Calculated properties

Crystal; System; Theory; Remark; Energy to split into adsorbed clusters of 2 and 2 atoms [eV]
titanium cluster (n = 4) on a monolayer WS2 support; lowest form found, unreacted with the surface; HSE06+D3(BJ)//r²SCAN+rVV10; "the same calculation in r2SCAN+rVV10 missed its lab check; rests on an intact structure that is metastable against reacting with the surface"; 2.31